crystal	space group	functional	formation enthalpy [eV/atom]
SiS2O8	R-3c, No. 167	r²SCAN+D4	-1.71
AlRu2Y2	C2/c, No. 15	r²SCAN	-0.50